transition-state theory on optB88-vdW//r²SCAN+rVV10 (no better than guessing on published processes) run on bare Cu(111) versus amorphous Si3N4 with 4.3 NH2 and 4.3 NH per nm², initial uptake of tetrakis(tert-butoxo)hafnium with no inhibitor, precursor at 10 Pa (remark: r2SCAN+rVV10 missed its lab check on sticking probabilities; first steps on ideal surfaces, not a film's selectivity; one patch of a glass that a learned potential made; the limits are for a further step that takes 1 s or no time; the slab has a lower form; this approach missed its lab check on selectivity) finished: lower bound on the uptake rate on Cu(111) relative to that on Si3N4 at 250 °C, as log10 = -3.7, lower bound on the uptake rate on Cu(111) relative to that on Si3N4 at 350 °C, as log10 = -4.7, upper estimate of log10 of the uptake rate on Cu(111) relative to Si3N4 at 250 °C = -0.7, upper estimate of log10 of the uptake rate on Cu(111) relative to Si3N4 at 350 °C = -0.3